DFT results

1. unsupported 5-cation-layer ZrO₂ (101) slab cleaved from the tetragonal P42/nmc phase, Miller indices referred to a 3.6 × 3.6 × 5.2 Å cell, 6 H₂O adsorbed per 45 Å² surface cell on each side: r2SCAN+rVV10 (remark: not checked against measurements) mean bond length in cation plane 1 from each surface, averaged over both sides 2.131 Å, mean bond length in cation plane 2 from each surface, averaged over both sides 2.151 Å, mean bond length in cation plane 3 from each surface, averaged over both sides 2.152 Å
2. free-standing HfO₂ slab (parent phase: polar orthorhombic Pca21, orientation: (111), cation layers: 8), P ∥ c, 4 × (O → 2 F) per face, 45 Å² cell: r2SCAN+rVV10 (remark: not checked against measurements) average bond length d_avg in cation layer 1 counted from the face on the positive side of the polarization 2.082 Å, average bond length d_avg in cation layer 2 counted from the face on the positive side of the polarization 2.126 Å, average bond length d_avg in cation layer 3 counted from the face on the positive side of the polarization 2.124 Å, average bond length d_avg in cation layer 4 counted from the face on the positive side of the polarization 2.124 Å, average bond length d_avg in cation layer 5 counted from the face on the positive side of the polarization 2.123 Å, average bond length d_avg in cation layer 6 counted from the face on the positive side of the polarization 2.124 Å
3. free-standing Hf₀.₅Zr₀.₅O₂ slab (parent phase: polar orthorhombic Pca21, orientation: (001), cation layers: 8), bulk P ∥ c, alternating Hf/Zr planes, unpassivated, faces labeled by P as cut: r2SCAN+rVV10 (remark: not checked against measurements; the film left that phase as it relaxed, and what it became depends on the search) average bond length d_avg in cation layer 1 counted from the face on the positive side of the polarization 2.043 Å, average bond length d_avg in cation layer 2 counted from the face on the positive side of the polarization 2.099 Å, average bond length d_avg in cation layer 3 counted from the face on the positive side of the polarization 2.127 Å, average bond length d_avg in cation layer 4 counted from the face on the positive side of the polarization 2.130 Å, average bond length d_avg in cation layer 5 counted from the face on the positive side of the polarization 2.130 Å, average bond length d_avg in cation layer 6 counted from the face on the positive side of the polarization 2.127 Å